1. amorphous In-Zn oxide (In:Zn = 1:2), Zn atom (bonded to 3 O and 1 H; to 4 O without the defect; 1.80 Å from the defect) at an O vacancy holding two H (charge 0; as two H on metals; the missing O was bonded to 1 In and 3 Zn; nearest metals Zn at 1.9 Å, Zn at 2.0 Å, In at 2.1 Å, Zn at 2.7 Å and Zn at 2.9 Å): r2SCAN meta-GGA (remark: not checked against measurements; a learned potential made the glass; with the core hole its sign may differ) initial-state Zn 1s binding-energy shift (relative to its element's mean in the defect-free film) 0.91 eV, initial-state Zn 1s binding-energy shift (relative to the same atom without the defect) 0.67 eV
2. amorphous Ga-Zn oxide (Ga:Zn = 1:2), Zn atom (bonded to 4 O; 3.30 Å from the defect) at interstitial H (charge -1; as a hydroxyl; nearest metals Ga at 2.4 Å, Ga at 2.5 Å, Zn at 2.8 Å, Ga at 2.8 Å and Zn at 3.3 Å): r2SCAN meta-GGA (remark: not checked against measurements; a learned potential made the glass; it may ionize in a larger cell; metals trap two of the electrons, and in HSE06 such forms are almost never as stable as charge +1; includes a lasting rearrangement of the glass; without the cell's charged background, about 0.2 eV higher per unit of positive charge; with the core hole its sign may differ) initial-state Zn 1s binding-energy shift (relative to its element's mean in the defect-free film) -0.36 eV, initial-state Zn 1s binding-energy shift (relative to the same atom without the defect) -0.64 eV